Calculations on Cl substituting for Se in Bi3SeS3 (P21/m) (1 in 4) with DFT (PBEsol) yield a unit-cell parameter a of 9.087 Å, a lattice parameter b of 3.828 Å, a unit-cell edge length c of 11.27 Å, an average distance from the dopant site to its 6 nearest neighbors of 3.112 Å and a per-atom volume change ΔV/V$_0$ of -0.173 %.
With DFT (r2SCAN), we obtain for I substituting for Te in La2AsTe (R3m) (1 in 13) a unit-cell parameter a of 4.377 Å, a unit-cell edge length c of 23.33 Å, an average distance from the dopant site to its 6 nearest neighbors of 3.419 Å and a per-atom volume change ΔV/V$_0$ of 0.109 %.
With DFT (r2SCAN), we obtain for hafnium titanium nickel germanide (HfTiNi$_2$Ge$_4$) (P4mm) a unit-cell parameter a of 3.746 Å and a unit-cell edge length c of 8.631 Å.
Calculations on $\mathrm{Pd_{Na}}$ in sodium aluminum lead oxide (NaAlPb$_2$O$_6$) (R3) (1 of 4 replaced) with DFT (r2SCAN) yield a unit-cell parameter a of 5.423 Å, a unit-cell edge length c of 14.48 Å, an average distance from the dopant site to its 6 nearest neighbors of 2.262 Å and a per-atom volume change ΔV/V$_0$ of 0.742 %.